Simulation summary

| Formula | Case | Theory | Remark | Gibbs energy of the eighth transition state relative to the separated reactants (Si-N breaks, 25 °C) [kJ/mol] | ΔG of the product complex vs. separated reactants (25 °C) [kJ/mol] |
|---|---|---|---|---|---|
| aqueous Si–N bond cleavage in Si(NH2)2(OH)-NHSiH3 (Si3N4 cluster model) by H2O with the assistance of H3PO4 | microsolvated by 3 extra waters, 1 mol/L etchant, associative route | PBE0-D3(BJ)/SMD//B3LYP-D4 | this method missed its lab check | -21.0 | -53.1 |
| the aqueous cleavage of the Si-N bond of Si(NH2)2F-NHSiH3 (a cluster model of silicon nitride) by water (helped by H2PO4⁻) | 3 further explicit waters, etchant at 1 mol/L, associative path | r2SCAN-D4/SMD//B3LYP-D4 | this method missed its lab check | -31.9 | -80.2 |